[MACE-MPA-0 (machine-learned potential)] SnGeSi2O8 [Pmmm]: atomic volume = 10 A^3/atom
[PET-OMAD-S (machine-learned potential)] rhombohedral Zr3CN [R3c]: atomic volume = 15 A^3/atom